Computed values

Q: What does r²SCAN+D3(BJ) give for C7H3F2P (space group P21/m)?
A: The bulk modulus is 8 GPa.

Task: estimate the PBEsol result for Ti5Ga3 (space group Cmmm).
Answer: bulk modulus 128 GPa

Task: estimate the r²SCAN result for tetragonal CoNi2Al3 (space group P4/mmm, no. 123) (fixed CoNi2Ga3 cell) (remark: doubtful: two programs disagree under PBEsol).
Answer: bulk modulus 169 GPa

Task: estimate the MACE-MPA-0 (machine-learned potential) result for Y3IrZn2 (space group P4/mmm).
Answer: bulk modulus 75 GPa

Q: What does r²SCAN give for Sc5PdAl4 (space group P4/mmm)?
A: The bulk modulus is 88 GPa.

Q: What does r²SCAN give for monoclinic W5Al (space group C2/m, no. 12)?
A: The bulk modulus is 269 GPa.

Task: estimate the HSE06 result for tetragonal Au4In (space group I4/m, no. 87).
Answer: bulk modulus 127 GPa

Q: What does PBEsol give for tetragonal ScCrIr6 (space group P4/mmm, no. 123)?
A: The bulk modulus is 310 GPa.

Q: What does PET-MAD-S 1.6 (machine-learned potential) give for Mg4S2SeTe (space group I-42m)?
A: The bulk modulus is 49 GPa.

Q: What does PBEsol give for orthorhombic Ga2BiSbO8 (space group Immm, no. 71)?
A: The bulk modulus is 182 GPa.

Q: What does HSEsol give for trigonal Fr3HF2 (space group P-3m1, no. 164)?
A: The bulk modulus is 19 GPa.

Q: What does PBEsol give for cubic Rb3RhH6 (space group Fm-3m, no. 225)?
A: The bulk modulus is 25 GPa.